Calculated properties

DFT-HSE06 predicts that Ba incorporated on the Hf sublattice neighboring Al incorporated on the Hf sublattice in monoclinic HfO<sub>2</sub> (P2<sub>1</sub>/c, No. 14) (remark: the host may rearrange around Al_Hf–Ba_Hf(-1); the host may rearrange around Ba_Hf(0)) has an E<sub>bind</sub> for (Al<sub>Hf</sub>–Ba<sub>Hf</sub>)<sup>-1</sup> formed from Al<sub>Hf</sub><sup>-1</sup> + Ba<sub>Hf</sub><sup>0</sup> (energy released on pairing) of 2.05 eV.
PBE0 gives N incorporated on the O sublattice neighboring N incorporated on the O sublattice in sapphire (Al<sub>2</sub>O<sub>3</sub>) (remark: the host may rearrange around N_O–N_O(+3)) an E<sub>bind</sub> for (N<sub>O</sub>–N<sub>O</sub>)<sup>+3</sup> formed from N<sub>O</sub><sup>+1</sup> + N<sub>O</sub><sup>+2</sup> (energy released on pairing) of 2.71 eV.